Calculated properties

When Ag4Al3InSe8 in C2 is calculated with GGA-PBEsol, the E_form is -0.5 eV atom⁻¹. We ran HSEsol on the (010) surface of Cd4ZnS5 in Imm2 (10.2 Å film) and found that its theoretical smallest valence-to-conduction band gap at the same k-point is 2.564 eV. We ran GGA-PBEsol on the (110) surface of TaWMo2 in P4/mmm (6.7 Å film) (remark: doubtful) and found that its D(E) averaged from about 0.2 eV below to about 0.2 eV above EF is 1.056 states/eV per atom. We ran MACE-MPA-0 (machine-learned potential) on Ni at the Pd position (NiPd) in Pd3Se8 in R-3, rhombohedral (1 out of 9) and found that its energy of substitution is 0.2 eV. When NiGe4(1 0 1) surface in P4/nbm, tetragonal (film thickness 5.7 Å) is calculated with N12, the D(E) averaged from about 0.2 eV below to about 0.2 eV above EF is 0.407 states/eV per atom. We ran r²SCAN on a neutral Hf vacancy (site 2 of 2) in TiHf2NbC4 in P2/m (32-atom cell) and found that its D(E) averaged from about 0.4 eV below to about 0.4 eV above EF is 0.230 states/eV per atom. When Ru2Ni2Cu in I4/mmm is calculated with r²SCAN, the E_form is 0.1 eV atom⁻¹. When Hf8NbC6 in C2/m is calculated with GGA-PBEsol, the E_form is -0.8 eV atom⁻¹.